Calculated properties

crystal, symmetry, theory, result
Na2CaCdAs2, Pmc21, r²SCAN, E_f -0.83 eV per atom
CsHgBrCl2, P3221, r2SCAN+rVV10, "hole effective mass in the heaviest direction 1.87 m_0; splitting between the top two valence bands at the VBM 0.42 eV; minimum CB to CB+1 separation ΔE_min around the CBM 1.40 eV; minimum energy spacing between the highest and second-highest valence bands near the band edge 0.24 eV; m*_max (electrons and holes, all directions) 1.87 m_0; heavier of the conduction- and valence-band DOS masses 2.71 m_0"